We ran harmonic transition-state theory on optB88-vdW//rev-vdW-DF2 on the reaction Si3H8* → SiH3SiHSiH3* + H* on Si-terminated IrSi(011) (axes b < a < c) (remark: the same calculation in rev-vdW-DF2 missed its lab check on barriers; an adsorbate has partly split; it probably has a faster way to split; no saddle was found on the path) and found that its log10 of the reverse rate constant in s⁻¹ at 300 °C, per site at unit coverages is -1.1.
We ran RPA@r²SCAN on r²SCAN+rVV10 geometries on ZnO in the layered hexagonal phase, with the layers constrained to be flat (wz (0001) in-plane lattice, ε_∥ = -3%) (remark: not checked against measurements) and found that its energy above the wurtzite film is 501.1 meV per formula unit.
When interstitial C complexed with H at an interstitial site in 4H-CSi (4H polytype, charge 0, Cs symmetry, local vibrational mode: the 5th highest of 7, mostly of atoms other than the defect's H and C) is calculated with r²SCAN, the ¹²C→¹³C isotope shift of the harmonic frequency for the defect's C atom is -1.7 cm⁻¹ and the harmonic isotopic shift Δν relative to ¹²C on ¹³C labeling of a single site 1.40 Å from the C of the defect is -28.0 cm⁻¹.
When O-deficient, Fe-doped monoclinic ZrO₂ (P21/c), 12.5% of cation sites holding Fe and 3.12% of O sites empty for charge neutrality (unstressed, disorder represented by a single Zr₂₈Fe₄O₆₂ quasirandom cell) is calculated with HSE06 (remark: not checked against measurements), the smallest pseudocubic lattice constant is 5.118 Å, the intermediate axis length of the pseudocubic unit cell is 5.178 Å and the longest pseudocubic axis is 5.296 Å.
We ran rev-vdW-DF2 on cyclo[C(CH₂CH₃)(O)CHCHCHCH]* → CH₃CH₂C(O)CHCHCHCH* on Ir(111) and found that its breaking C–C bond length in the transition state is 2.19 Å, its TS imaginary mode frequency with a frozen slab (absolute value) is 409 cm⁻¹, its q_Bader(ads) at the TS is -0.43 e and its change in forward activation energy on including zero-point energy is -0.08 eV.
When the reaction NH2* + Si(OH)(OtBu)3 → C12H27O4Si* + NH3 (Si(OH)(OtBu)3 = tris(tert-butoxy)(hydroxy)silane) on a-Si₃N₄ surface bearing 4.3 NH₂ groups and 4.3 NH groups per nm² (in-plane cell area 1.16 nm²) is calculated with r²SCAN+rVV10 (remark: not checked against measurements; its edge-sharing tetrahedra may be unusually reactive; one patch of a glass that a learned potential made; the slab has a lower form), the reaction energy between isolated reactants and isolated products is -1.51 eV and the ΔE_rxn (separated reactants → separated products, surface annealed) is -1.71 eV.
We ran PBEsol on the band of the Si-Si stretch of SiH2 bonded to two Si (mixed with the Si-Si stretch of SiH3 bonded to Si; motion of the slab's own bonds; one mode per cell) at the reacting site after the step Si2H6(g) → Si2H5* + H* (at two bonded surface atoms (bare Si and bare Si)) on H/Si(110) (H-capped everywhere but the reacting site) (1.3 nm² per periodic cell) (remark: the product may have lower forms) and found that its harmonic frequency is 477 cm⁻¹.
When the reaction O-[C3H9Si]* + SiH2(NEt2)2 → O-SiH2(NEt2)* + [C3H9Si]NEt2 (SiH2(NEt2)2 = bis(diethylamino)silane) at a full inhibitor layer of (dimethylamino)trimethylsilane (bound by SiMe3(NMe2) + H* → SiC3H9* + C2H7N; 2.8 per nm²), less one molecule per cell, on amorphous SiO2 with 4.1 OH per nm² (1.45 nm² cell, gas at 10 Pa) is calculated with transition-state theory on r²SCAN+rVV10 (remark: not checked against measurements; from a constrained structure, not a true saddle; one patch of a glass that a learned potential made; the slab has a lower form; with estimated vibrations), the log10 of the site-normalised net rate (s⁻¹) at 150 °C, parallel reactions not considered is -21.5, the log10 of the site-normalised net rate (s⁻¹) at 250 °C, parallel reactions not considered is -18.1 and the log10 of the site-normalised net rate (s⁻¹) at 350 °C, parallel reactions not considered is -15.8.
When the gas-phase ligand exchange SiH3N(CH3)2 + AlH(CH3)2 → SiH4 + Al(N(CH3)2)(CH3)2 is calculated with CCSD(T)//ωB97X-D3(BJ) (remark: not checked against measurements), the activation enthalpy at 298 K relative to the separated reactants on the singlet surface is -46.5 kJ mol⁻¹.
When an O atom (neighbours Ga at 1.83 Å (which has 4 O), Zn at 1.93 Å (5 O), In at 2.05 Å (5 O)) in a-InGaZnO₄ obtained at a quenching rate of 3 K ps⁻¹ (melt-quench model no. 3, without defects, 1 eV smearing, energy calibration from the experimental ZnO peak position) is calculated with LAK with a full core hole on r²SCAN geometries (remark: such values missed their lab check; a learned potential made the glass), the O K-edge onset energy (σ = 0.25 Mb) is 532.11 eV, the intensity-weighted mean energy of the O K-edge absorption (528–548 eV) is 538.31 eV, the O K-edge XANES peak energy (peak 1 of 3) is 535.4 eV, the photon energy of O K-edge absorption peak 2 of 3 is 542.2 eV and the photon energy at the 3rd of 3 O K-edge absorption maxima is 545.5 eV.
When the reaction Si-O + NH3 → Si-NH2 + H-O of one molecule with one Si-O bond in non-crystalline MgSiO₃ (for one 1.65 Å Si–O bond chosen for a low-energy transition state, attacked Si bonded to 4 O, leaving O bonded to 1 Si and 2 Mg at 93° and 113° to that bond) is calculated with PBE0-D3(BJ) on r²SCAN+rVV10 geometries (remark: barely checked against measurements; a learned potential made the glass; other bonds change too; probably about 0.2 eV too low, to judge by coupled cluster on molecules; the search is unsure in glasses with a metal; the highest of 2 saddles; includes the molecule's move from another atom, where it may react more easily), the activation energy E_a from the lowest-energy pre-reaction state at the bond is 1.96 eV.
When gaseous H2CS (name: thioformaldehyde) is calculated with binary-encounter-Bethe (BEB) theory on Hartree-Fock orbitals with an ωB97M-V threshold (remark: not checked against measurements), the Maxwellian EII rate coefficient at kT_e = 2 eV is 2.9e-16 m³/s, the Maxwellian EII rate coefficient at kT_e = 3 eV is 2e-15 m³/s, the Maxwellian EII rate coefficient at kT_e = 5 eV is 1.1e-14 m³/s and the Maxwellian EII rate coefficient at kT_e = 10 eV is 5.1e-14 m³/s.
When substitutional Li on the Hf site in monoclinic HfO₂ (at the chemical-potential limit giving the lowest formation energy, Δμ(Li) = -2.77 eV, Δμ(Hf) = -9.21 eV (elemental references)) is calculated with r²SCAN with HSE06 band edges + a polaron self-interaction correction (remark: not checked against measurements), the ΔE_f(q = -2) with the Fermi energy at the VBM is 7.51 eV.
When the gas-phase reaction GaF(OH)2 → Ga(OH)2 + F is calculated with PBE0-D3(BJ) (remark: not checked against measurements), the bond dissociation enthalpy (BDE) at 298 K is 503.9 kJ mol⁻¹ and the ΔS_rxn at 298 K and 1 bar is 137 J/(mol K).
We ran optB88-vdW//rev-vdW-DF2 on the splitting of adsorbed Ta(NH₂)F₄ into adsorbed Ta(NH)F₄ and one hydrogen adatom on the nitrogen-terminated (10-11) plane of epsilon-phase TaN (remark: this method puts whole depositions too far uphill) and found that its energy of reaction with all species adsorbed separately is -0.92 eV.
We ran r²SCAN+rVV10//PBE0-D3(BJ) on the gas-phase reaction Al(CH3CH(CH2)CH3)Cl2 → AlHCl2 + CH3C(CH2)CH3 (remark: the same calculation in ωB97M-V missed its lab check) and found that its enthalpy of reaction at 298 K is 116.9 kJ mol⁻¹.
When an interfacial Si dangling bond (O₂Si back-bonds) at the Si(001)/SiO₂ interface, structural model 2 (0.9 Å into the amorphous SiO2 from interface 1, total charge 0, reaction: Si-H + HF → Si-F + H2) is calculated with RPBE (remark: one path at one site in one model; the reactants have a lower arrangement; not checked against measurements), the activation barrier in the forward direction is 1.26 eV and the ΔE = E_final − E_initial is -1.38 eV.
When aqueous-phase Si–N bond breaking by HF in silicon nitride modeled by the Si(NH₂)₂(OH)-N(SiH₃)₂ cluster (3 additional explicit water molecules, 1 M etchant, associative mechanism) is calculated with ωB97M-V/SMD//B3LYP-D4 (remark: this method missed its lab check; in ωB97M-V/SMD it lies below a neighboring minimum, so is no barrier from that side), the ΔG(TS4) vs. separated reactants (H transfer, 25 °C) is 5.6 kJ mol⁻¹.
We ran harmonic transition-state theory on r²SCAN+rVV10//rev-vdW-DF2 on the bond-breaking step that turns adsorbed Ti(NH₂)I into adsorbed Ti(NH₂) plus iodine adatom on N/Ti-terminated TiN(100) (remark: the same calculation in rev-vdW-DF2 missed its lab check on barriers) and found that its log10 of the rate constant of the forward reaction in s⁻¹ at 200 °C is -0.6, its log10 of the rate constant of the forward reaction in s⁻¹ at 300 °C is 1.9, its log10 of the rate constant of the forward reaction in s⁻¹ at 400 °C is 3.5 and its log10 of the reverse rate constant in s⁻¹ at 300 °C, per site at unit coverages is 13.1.
We ran r²SCAN on the asymmetric 78° grain boundary (1 -3 -1)/(-4 2 -1) in MnP-type RhSi (remark: a lower structure may exist) and found that its largest interstitial void radius (void center to nearest nucleus) is 2.39 Å.
When substitutional Fe on the Sn site in romarchite (OSn) is calculated with DD-RSH-CAM, the shortest Fe–O bond length, q = 0 is 2.02 Å and the displacement of Fe from the lattice site in charge state 0 is 0.58 Å.
When HF-adsorbed bixbyite Y₂O₃(111) (3.1 HF/nm², initially bare) (1.94 nm² slab cell) is calculated with r²SCAN+rVV10 (remark: from a provisional projection), the bond-averaged F-Y ICOHP for added F atoms with Y coordination number 2 is -2.92 eV and the average covalent bond order ICOBI between F and Y for newly added F bonded to 2 Y is 0.32.
When an O vacancy in amorphous In-Ga-Zn oxide (In:Ga:Zn = 1:3:6) (154-atom sample no. 5) is calculated with DD-PBE0 + transition-state theory with r²SCAN prefactors (remark: a learned potential made the glass; not checked against measurements), the activation energy of the defect's diffusivity at charge +2, 100 to 400 °C is 1.63 eV and the log10 of the frequency factor D_0 for diffusion in cm²/s, charge +2, 100–400 °C is -1.1.
When a single gas-phase pair of neutral Be and Xe atoms (lowest electronic state found, positive when Xe carries the partial positive charge) is calculated with scalar-relativistic r²SCAN, the dipole moment at R = 1.5 Å is 7.11 D, the dipole moment at R = 1.6 Å is 3.77 D, the dipole moment at R = 1.8 Å is 6.91 D, the dipole moment at R = 2 Å is 6.16 D, the dipole moment at R = 2.2 Å is 5.12 D and the dipole moment at R = 2.4 Å is 4.04 D.
When amorphous Ir80Si20 (melt-quenched, atoms at rest) is calculated with r²SCAN + Kubo-Greenwood on PBEsol geometries (remark: this method missed its lab check on glasses; a learned potential made the glass), the electrical resistivity in the T → 0 limit is 130 μΩ cm.
When the reaction Mo(cht)(CO)3 → Mo(cht)(CO)2* + CO* (Mo(cht)(CO)3 = tricarbonyl(cycloheptatriene)molybdenum) at a full inhibitor layer of trimethoxy(propyl)silane (bound by Si(nPr)(OMe)3 → SiC5H13O2* + CH2O* + ½ H2; 2.0 per nm²), less one molecule per cell, on clean Mo(110) (1.54 nm² slab cell, gas phase at 10 Pa) is calculated with transition-state theory on rev-vdW-DF2//r²SCAN+rVV10 (remark: not checked against measurements; a spectator ligand has slipped on or left its metal; an unconfirmed saddle; the inhibitors move aside, over an unknown barrier; with estimated vibrations), the log10 k_r (reverse reaction, k_r in s⁻¹) at 250 °C is 12.6 and the base-10 logarithm of the reactive sticking coefficient, 250 °C is 0.0.
When an O atom (bonded to 1 In and 3 Zn; 3.94 Å from the defect) at an O vacancy (charge +2; the missing O was bonded to 3 In and 2 Zn; nearest metals Zn at 2.2 Å, In at 2.4 Å, In at 2.4 Å, Zn at 2.4 Å and In at 2.6 Å) in amorphous indium-zinc oxide (1:2 In:Zn) is calculated with LAK on r²SCAN geometries (remark: such values missed their lab check; a learned potential made the glass), the oxygen-17 quadrupolar coupling C_Q is 1.97 MHz.
When fcc Cs (after r2SCAN structural relaxation) is calculated with r²SCAN + Boltzmann transport with a constant mean free path (remark: this method missed its lab check), the single-band carrier concentration at 295 K from the absolute value of the mean R_H is 0.821 ×10²² cm⁻³ and the Hall mobility at 295 K normalized to a 1 nm mean free path is 2.41 cm² V⁻¹ s⁻¹.
We ran r²SCAN+rVV10//rev-vdW-DF2 on the reaction WI4* → WI3* + I* on Si-terminated tetragonal WSi2(112) (remark: this method puts whole depositions too far uphill; the surface itself rearranges) and found that its energy of reaction with all species adsorbed separately is -2.02 eV.
We ran r²SCAN+rVV10 on a free-standing (100) film of 6 cation layers cut from body-centred tetragonal (P42/mnm) GaN (indices based on a 5.5 × 5.5 × 3.2 Å unit cell, 2×1 supercell, coverage of 2 HF per 35 Å² on each side) (remark: not checked against measurements; sensitive to the arrangement of H; the k-mesh can miss a band edge) and found that its VBM depth below the mean vacuum level of the two faces is 8.17 eV, its χ (mean of both faces) is 5.59 eV and its computed energy gap (counting any surface states) is 2.57 eV.
When an O vacancy binding two H atoms in amorphous Ga-Zn-O (Ga:Zn = 2:1) (sample of 8 electron-trapping sites, Fermi energy at the conduction band edge) is calculated with HSE06 (relaxed in HSE06) (remark: a learned potential made the glass; not checked against measurements), the fraction of sites with thermodynamically stable charge state 0 is 62 % and the fraction of sites with thermodynamically stable charge state +2 is 38 %.
When the gas-phase ligand exchange SiH2Cl2 + SiH2Cl2 → SiHCl3 + SiH3Cl is calculated with transition-state theory with Eckart tunneling on r²SCAN-D4//ωB97X-D3(BJ) (remark: not checked against measurements), the log10 k at 100 °C (high-pressure limit, k in cm³ molecule⁻¹ s⁻¹) is -37.2, the log10 k at 200 °C (high-pressure limit, k in cm³ molecule⁻¹ s⁻¹) is -32.3, the log10 k at 300 °C (high-pressure limit, k in cm³ molecule⁻¹ s⁻¹) is -29.2 and the log10 k at 400 °C (high-pressure limit, k in cm³ molecule⁻¹ s⁻¹) is -26.9.